First-principles data

## Al3LaC3 (No. 194)
DFT-PBEsol results
theoretical E_g: 0.0 eV